First-principles data

r2SCAN with HSE06 band edges gives the point defect Bᵢ in InAl₃As₄ (space group P4̄3m) (alloy with ordered site occupancies, growth conditions best suited to forming the defect, μ_B − μ_B(elemental) = -0.11 eV) (remark: a lower state may be missing; not checked against measurements) a charge-state +3 formation energy (EF at the VB maximum) of 2.62 eV, a charge-state +2 formation energy (EF at the VB maximum) of 2.80 eV, a charge-state +1 formation energy (EF at the VB maximum) of 2.80 eV, a charge-state 0 formation energy (EF at the VB maximum) of 4.23 eV, a charge-state -1 formation energy (EF at the VB maximum) of 5.75 eV and a charge-state -2 formation energy (EF at the VB maximum) of 8.12 eV.

r2SCAN with HSE06 band edges predicts that the point defect Auᵢ in cubic CaF₂ (under the most favourable growth conditions for the dopant, Δμ_Au = 0 eV relative to the elemental phase) (remark: a lower state may be missing; the guest may have taken a host atom's site; not checked against measurements) has a charge-state +2 formation energy (EF at the VB maximum) of -1.69 eV and a charge-state -1 formation energy (EF at the VB maximum) of 11.98 eV.

r2SCAN with HSE06 band edges + a hydrogenic model with r2SCAN's band mass gives the point defect Be_{Ga} in Ga₇AlAs₈ (space group F4̄3m) (ordered alloy, 4a site coordinated by 4 As at an average distance of 2.46 Å, under the growth conditions most favorable for this defect, Δμ_Be = -0.1 eV and Δμ_Ga = -0.6 eV relative to the elemental phases) (remark: not checked against measurements) a charge-state 0 formation energy (EF at the VB maximum) of 0.52 eV.

hybrid DFT (HSE06) gives interstitial Ru in stibnite Sb2S3 (space group Pnma) (with the pure elements as reservoirs) (remark: a lower state may be missing; an unsure finite-size correction; a hybrid suits this metal reservoir poorly; not checked against measurements) a charge-state +6 formation energy (EF at the VB maximum) of -2.50 eV.

r2SCAN with HSE06 band edges gives the point defect W_{C} in Si₂CN₄ (space group Aea2) (μ_W = -1.76 eV and μ_C = 0 eV, referenced to the elements) (remark: the host itself is unstable; the chemical potentials are unsure; not converged with the cell's size; an unsure finite-size correction; not checked against measurements) a charge-state -3 formation energy (EF at the VB maximum) of 16.91 eV and a charge-state -4 formation energy (EF at the VB maximum) of 22.48 eV.

hybrid DFT (HSE06) predicts that the point defect Mn_{Te} in α-TeO₂ (space group P4₁2₁2) (atoms exchanged with reservoirs of the pure elements) (remark: a hybrid suits this metal reservoir poorly; not checked against measurements) has a charge-state -2 formation energy (EF at the VB maximum) of 1.98 eV.

r2SCAN+rVV10 with HSE06 band edges predicts that the point defect Crᵢ in α-As₂Se₃ (under the most favourable growth conditions for the dopant, Δμ_Cr = -1.8 eV relative to the elemental phase) (remark: a lower state may be missing; the defect may not keep this charge in a larger cell; an unsure finite-size correction; not checked against measurements) has a charge-state +4 formation energy (EF at the VB maximum) of 0.73 eV.

r2SCAN with HSE06 band edges gives the point defect Ga_{Zn} in zincblende ZnS (space group F4̄3m) (growth conditions chosen to minimise the dopant's formation energy, chemical potentials of 0 eV (Ga) and -0.41 eV (Zn) referenced to the elements) (remark: not checked against measurements) a charge-state +1 formation energy (EF at the VB maximum) of -1.62 eV, a charge-state -1 formation energy (EF at the VB maximum) of 4.62 eV and a formation energy for EF in the middle of the band gap of 0.06 eV.

r2SCAN+rVV10 with HSE06 band edges gives the point defect Si_{Te} in Mg₃CdTe₄ (space group P4̄3m) (ordered phase of the alloy, optimal growth conditions for incorporation, chemical potentials of 0 eV (Si) and -1.03 eV (Te) relative to their elemental references) (remark: not checked against measurements) a charge-state +3 formation energy (EF at the VB maximum) of 1.69 eV, a charge-state +2 formation energy (EF at the VB maximum) of 1.75 eV, a charge-state +1 formation energy (EF at the VB maximum) of 2.66 eV, a charge-state 0 formation energy (EF at the VB maximum) of 3.27 eV, a charge-state -1 formation energy (EF at the VB maximum) of 4.67 eV and a charge-state -2 formation energy (EF at the VB maximum) of 6.90 eV.

r2SCAN with HSE06 band edges + a hydrogenic model with r2SCAN's band mass predicts that the point defect Al_{Zn} in MgZn₇Se₈ (space group F4̄3m) (ordered alloy, 24g site, 4 Se nearest neighbours at a mean 2.46 Å, under the growth conditions most favourable to the defect, Δμ_Al = -0.07 eV, Δμ_Zn = 0 eV) (remark: not checked against measurements) has a charge-state 0 formation energy (EF at the VB maximum) of 0.87 eV.

hybrid DFT (HSE06) predicts that the point defect Pdᵢ in Pb₂ZrTiO₆ (space group R3m) (atoms exchanged with reservoirs of the pure elements) (remark: a lower state may be missing; a hybrid suits this metal reservoir poorly; not checked against measurements) has a charge-state 0 formation energy (EF at the VB maximum) of 2.92 eV.

r2SCAN+rVV10 with HSE06 band edges predicts that the point defect Oᵢ in Ge₄SeS₃ (space group P1̄) (alloy with ordered site occupancies, growth conditions best suited to forming the defect, μ_O − μ_O(elemental) = -2.85 eV) (remark: a lower state may be missing; not checked against measurements) has a charge-state 0 formation energy (EF at the VB maximum) of 1.44 eV, a charge-state -1 formation energy (EF at the VB maximum) of 2.84 eV, a charge-state -2 formation energy (EF at the VB maximum) of 3.49 eV and a formation energy for EF in the middle of the band gap of 1.44 eV.

r2SCAN+rVV10 with HSE06 band edges gives the point defect Se_{Sb} in GaSb-I (growth conditions chosen to minimise the dopant's formation energy, chemical potentials of -1.35 eV (Se) and -0.42 eV (Sb) referenced to the elements) (remark: an unsure finite-size correction; not converged with the cell's size; not checked against measurements) a charge-state 0 formation energy (EF at the VB maximum) of 1.24 eV.

r2SCAN with HSE06 band edges predicts that the point defect Pd_{Mg} in MgZn₃Se₄ (space group P4̄3m) (ordered phase of the alloy, optimal growth conditions for incorporation, chemical potentials of -0.17 eV (Pd) and -2.34 eV (Mg) relative to their elemental references) (remark: not converged with the cell's size; not checked against measurements) has a charge-state +2 formation energy (EF at the VB maximum) of 0.99 eV.

r2SCAN with HSE06 band edges gives the point defect Sn_{Mg} in MgZnO₂ (space group Pmc2₁) (ordered phase of the alloy, optimal growth conditions for incorporation, chemical potentials of 0 eV (Sn) and -3.09 eV (Mg) relative to their elemental references) (remark: the host itself is unstable; the chemical potentials are unsure; not checked against measurements) a charge-state +1 formation energy (EF at the VB maximum) of -1.65 eV and a charge-state 0 formation energy (EF at the VB maximum) of 1.30 eV.

r2SCAN with HSE06 band edges predicts that the point defect Niᵢ in luzonite-type Ga₃AlAs₄ (alloy with ordered site occupancies, growth conditions best suited to forming the defect, μ_Ni − μ_Ni(elemental) = -0.35 eV) (remark: a lower state may be missing; not checked against measurements) has a charge-state +2 formation energy (EF at the VB maximum) of 2.05 eV, a charge-state +1 formation energy (EF at the VB maximum) of 1.53 eV, a charge-state 0 formation energy (EF at the VB maximum) of 1.90 eV and a formation energy for EF in the middle of the band gap of 1.90 eV.